Computed values

## Y4Pd3Pt (Pm)
r2SCAN meta-GGA results
electric field gradient (EFG) V_zz at platinum nuclei: -18.3 ×10²¹ V/m²
asymmetry parameter η of the Pt EFG tensor: 0.70

## cubic InPd6Sr12 (Im-3, #204)
r2SCAN meta-GGA results
electric field gradient (EFG) V_zz at strontium nuclei: 3.94 ×10²¹ V/m²
asymmetry parameter η of the Sr EFG tensor: 0.43
size of the Sr NMR quadrupolar coupling C_Q: 29.1 MHz
position of the highest-frequency peak in the strontium NQR spectrum: 4.77 MHz
electric field gradient (EFG) V_zz at palladium nuclei: -6.00 ×10²¹ V/m²
asymmetry parameter η of the Pd EFG tensor: 0.83